First-principles data

cubic perovskite CsCdF3 in Pm-3m, +3% biaxial strain in the (111) plane; r2SCAN (remark: doubtful); reciprocal of the direction-averaged inverse hole effective mass 1.133 m_e
ordered In₀.₅Al₀.₅Sb in P3m1; PBEsol; reciprocal of the direction-averaged inverse hole effective mass 0.083 m_e
ordered MgGe₀.₅Si₀.₅N₂ in Pc, applied [100]–[010] shear of +1.5%; PBEsol; reciprocal of the direction-averaged inverse hole effective mass 1.653 m_e; strain energy 0.605 meV/atom; τ 1.151 GPa
AlGa3P4 in P-43m, +1.2% biaxial strain in the (001) plane; PBE; reciprocal of the direction-averaged inverse hole effective mass 0.227 m_e; strain energy 2.405 meV/atom; average in-plane normal stress (+ tensile, − compressive) 1.519 GPa
Pb2BiTaO6 in Amm2, -0.75% biaxial strain in the (001) plane; PBEsol (remark: doubtful); reciprocal of the direction-averaged inverse hole effective mass 0.599 m_e
ordered W₀.₅Mo₀.₅O₃ in Pmc2₁, ε_biax = +0.5% in the (001) plane; rev-vdW-DF2; reciprocal of the direction-averaged inverse hole effective mass 1.761 m_e; strain energy 0.538 meV/atom; average in-plane normal stress (+ tensile, − compressive) 1.457 GPa
Li₃Cu₅O₄ in C2, lattice fixed to that of In₃Cu₅O₄; r2SCAN (remark: doubtful: a control may not isolate what it is meant to, or may not be quite as described); reciprocal of the direction-averaged inverse hole effective mass 2.581 m_e
Cs2Pt3S2Se2 in Fmm2, -1% biaxial strain in the (001) plane; PBE (remark: doubtful); reciprocal of the direction-averaged inverse hole effective mass 1.536 m_e
ScInO3 in C2/m; PBE; reciprocal of the direction-averaged inverse hole effective mass 2.801 m_e
BiSbSeTe₂, 2D sheet, in-plane uniaxial ε = +1.5%, ⊥ shortest lattice translation; GLLB-SC (remark: doubtful); reciprocal of the direction-averaged inverse hole effective mass 0.515 m_e
Ge₂SbSe₂I₃ in Cmcm; rev-vdW-DF2; reciprocal of the direction-averaged inverse hole effective mass 1.487 m_e
HfPtSSe3, sheet; GLLB-SC; reciprocal of the direction-averaged inverse hole effective mass 0.349 m_e
ordered Ge₁.₅Si₁.₅N₄ in R3, ε_biax = -4.5% in the (0001) plane; GLLB-SC (remark: doubtful); reciprocal of the direction-averaged inverse hole effective mass 1.287 m_e
ordered InSe₀.₅S₀.₅ in P6̄m2; PBE+D3(BJ); reciprocal of the direction-averaged inverse hole effective mass 0.181 m_e; Voigt–Reuss–Hill shear modulus 15.49 GPa; VRH-averaged elastic modulus E 39.57 GPa; elastic constant C11 69.20 GPa; elastic constant C12 23.35 GPa
NaNbN₂ in R3̄m, (0001)-plane biaxial strain: +3%, cell clamped out of plane; PBEsol (remark: doubtful); reciprocal of the direction-averaged inverse hole effective mass 0.300 m_e
WMoSeSTe2 in P3m1, +1.6% uniaxial strain along [11-20], other dimensions held; LDA; reciprocal of the direction-averaged inverse hole effective mass 1.044 m_e
Ba₂SrSeO₆ in Fm3̄m; r2SCAN (remark: doubtful); reciprocal of the direction-averaged inverse hole effective mass 2.013 m_e
ordered W₀.₅Mo₀.₅Se₂ in P6̄m2, ε_biax = -1% in the (0001) plane; GLLB-SC; reciprocal of the direction-averaged inverse hole effective mass 1.007 m_e
RbNbCl₆, 2D sheet; r2SCAN; reciprocal of the direction-averaged inverse hole effective mass 1.445 m_e
Cs2Sn2Cl3Br3 in P-4m2; PBE; reciprocal of the direction-averaged inverse hole effective mass 0.091 m_e
ScBi₂AlO₆ in R3; PBE (remark: doubtful); reciprocal of the direction-averaged inverse hole effective mass 2.054 m_e
ordered Mg₂Sn₀.₅Si₀.₅O₄ in P2/m, at 6 GPa; PBE; reciprocal of the direction-averaged inverse hole effective mass 1.761 m_e
alpha-SnCN₂H₅I₃ in Amm2, +3% uniaxial deformation along [010], cell otherwise fixed; LDA; reciprocal of the direction-averaged inverse hole effective mass 0.065 m_e; strain energy 1.262 meV/atom; longitudinal stress in uniaxial tension (+) or compression (−) 0.793 GPa
Sn3S5Se in P3m1, -2.25% biaxial strain in the (0001) plane, other dimensions held; PBEsol; reciprocal of the direction-averaged inverse hole effective mass 0.469 m_e